Computed values

Zr2GeSiO8 (Pm) by PBEsol => mean electronic relative permittivity 4.771, long-wavelength refractive index (mean over directions) 2.184
hexagonal Zr3HfCr2N6 (P-62m) by PBE => density of states within about 0.4 eV of the Fermi level 0.571 states/eV per atom, spin polarisation near the Fermi level 27.17 %, largest spin moment on one atom 1.160 μB
orthorhombic HfGeO4 (Cmmm), (100) facet, 6.5 Å thick film by MACE-MPA-0 (machine-learned potential) => surface energy 0.51 J/m2
orthorhombic WGeSi (Amm2), Ga-for-Ge substitution (next to 5 Ge and 5 W), 1 out of 8 by PBEsol => substitution energy -0.22 eV
orthorhombic TiTaO4 (Cmmm) by r2SCAN+rVV10 => calculated band gap 0.00 eV
orthorhombic Sc3InN4 (Cmmm), neutral In monovacancy, simulation box of 32 atoms by PBE (remark: doubtful) => net spin moment of the cell 0.003 μB, largest spin moment on one atom 0.000 μB
TaC (F-43m), (110) surface, 8.5 Å film by PBEsol => surface energy 2.47 J/m2 [measured: TaC (phase not stated): mean surface energy = 1.29 J/m² (1373 K)]
orthorhombic FeB (Cmcm), (001) facet, 5.9 Å thick film by PBE => work function 4.76 eV [measured: FeB (Pnma): work function = 3.6 eV]
trigonal Bi3Se2S (P-3m1) by MACE-MPA-0 (machine-learned potential) => elastic constant C11 59.60 GPa, elastic constant C12 67.06 GPa, elastic constant C13 39.53 GPa, elastic constant C33 41.95 GPa, elastic constant C44 26.46 GPa
tetragonal NbNO (I4_1md), (110) facet, 5.6 Å thick film by PBE => surface energy 1.10 J/m2
tetragonal LaRuSi (P4/nmm), neutral interstitial Si, simulation box of 24 atoms by PBE => largest shift of a host atom 0.523 Å
trigonal Ti2CrCN2 (P-3m1), B-for-C substitution, 1 out of 4 by PBEsol => substitution energy 1.00 eV